Computed values

formula	case	method	remark	⁷¹Ga C_Q [MHz]
amorphous InGaZnO_x (In/Ga/Zn molar ratio 3/2/1)	Ga atom (bonded to 4 O at 1.78 to 1.87 Å), defect-free, quenched sample 8	r2SCAN with semicore states	such values missed their lab check; a learned potential made the glass	-16.5